First-principles data

With optB88-vdW//rev-vdW-DF2, we obtain for the reaction HF* → F* + H* on Mo(110) precovered with 10.7 F per nm² (1.12 nm² cell) (remark: the same calculation in rev-vdW-DF2 missed its lab check on clean surfaces' barriers; the layer rearranges into a higher form than its reference, and a lower one may exist; the layer has a lower arrangement that the search missed) a reverse activation barrier from the separately adsorbed products of 1.68 eV.

With r2SCAN+rVV10//rev-vdW-DF2, we obtain for the elementary reaction MoF6* → MoF5* + F* on Si-terminated MoSi2(112) (tetragonal phase) at a preadsorbed Si coverage of 16.9 nm⁻² (1.24 nm² cell) (remark: the same calculation in rev-vdW-DF2 missed its lab check on clean surfaces' barriers; the surface itself rearranges; the layer rearranges into a lower form than its reference; an adsorbed state may be short-lived; a ligand has nearly left the adsorbed molecule; the layer has a lower arrangement that the search missed; counts from the reactant's rearranged layer; only an estimate, as no saddle converged; further bonds break past the saddle) a reverse activation barrier from the separately adsorbed products of 0.51 eV.

With r2SCAN+rVV10//rev-vdW-DF2, we obtain for the reaction Ru(cyclo[CH2CHCHCHCHCH])* → Ru* + cyclo[CH2CHCHCHCHCH]* on Ru(0001) precovered with 9.8 O per nm² (1.02 nm² cell) (remark: the same calculation in rev-vdW-DF2 missed its lab check on clean surfaces' barriers; the layer rearranges into a higher form than its reference, and a lower one may exist; an adsorbed state may be short-lived; the barrier may be too high, as the path starts above the reactants' lowest state; DFT didn't follow the whole path) a reverse activation barrier from the separately adsorbed products of 2.03 eV.